BaPbP in P4/nmm; r²SCAN; volume per atom: 34 Å³/atom